zinc-blende ZnS (F-43m), Ta on Zn's site by DD-RSH-CAM -> nearest-neighbor Ta-S distance (charge state +3) 2.28 Å, off-center displacement of Ta (charge state +3) 0.05 Å, nearest-neighbor Ta-S distance (charge state +2) 2.34 Å, off-center displacement of Ta (charge state +2) 0.05 Å, nearest-neighbor Ta-S distance (charge state +1) 2.37 Å, off-center displacement of Ta (charge state +1) 0.03 Å
ordered GeSe₀.₇₅S₀.₂₅ (P1̄, No. 2), Ta at the Ge position, ordered alloy, Wyckoff position 2i with 1 S and 2 Se neighbors at an average distance of 2.53 Å by r2SCAN+rVV10 -> nearest-neighbor Ta-S distance (charge state +3) 2.22 Å, off-center displacement of Ta (charge state +3) 0.51 Å, nearest-neighbor Ta-S distance (charge state +2) 2.37 Å, off-center displacement of Ta (charge state +2) 0.48 Å, nearest-neighbor Ta-S distance (charge state +1) 2.47 Å, off-center displacement of Ta (charge state +1) 0.56 Å
Zn4SeS3 (P-43m), interstitial Ta, an ordered alloy by HSE06 -> nearest-neighbor Ta-S distance (charge state +3) 2.57 Å, nearest-neighbor Ta-S distance (charge state +2) 2.64 Å, nearest-neighbor Ta-Zn distance (charge state +1) 2.50 Å, nearest-neighbor Ta-S distance (charge state -1) 2.45 Å